Computed values

Compound & Symmetry & Case & Method & Remark & Substitution energy E$_{sub}$ [eV] \\
\hline
Zn2STe & Cm & Bi substituting for Te (site 2 of 3), 1 in 9 & HSE06 & - & 2.16 \\
Y2Zn5Si & P21/m & Cu substituting for Zn (3-fold site), 1 in 20 & SevenNet-l3i5 (machine-learned potential) & - & 0.10 \\
2H-SnS2 & P-3m1 & As substituting for Sn, 1 in 9 & r²SCAN & doubtful: it includes the strain energy of another functional's geometry & 2.00 \\
LiAg$_{3}$Br$_{4}$ & #121 & substitutional Zn impurity at the Li site, site fraction 1/4 & PBEsol & - & 2.84 \\
rutile SnO2 & P42/mnm & Zn substituting for Sn, 1 in 8 & LAK & doubtful: it includes the strain energy of another functional's geometry & 5.28 \\
MnIr$_{2}$Co & #123 & substitutional Cr impurity at the Mn site, site fraction 1/8 & r2SCAN+rVV10 & doubtful: the run may have ended in a false, metastable or unconverged electronic or spin state & 0.41 \\
Ga2SeS & - & Sb substituting for Se in a sheet, 1 in 8 & HSE06 & - & 2.48 \\
RbKAuSb & #38 & substitutional Te impurity at the Sb site (10-fold site), site fraction 1/8 & HSE06 & - & 0.04 \\
güggenite (MgCu$_{2}$O$_{3}$) & - & substitutional P impurity at the Mg site, site fraction 1/8 & r²SCAN & - & 3.07 \\
indium monobismuthide & #129 & substitutional As impurity at the Bi site, site fraction 1/16 & PBEsol & - & 0.17 \\
CsLaTe2 & R3m & S substituting for Te (site 1 of 2), 1 in 14 & PBEsol & - & -0.76 \\
GdH2O2Cl & P21/m & La substituting for Gd, 1 in 4 & HSE06 & doubtful: it includes the strain energy of another functional's geometry & -0.29 \\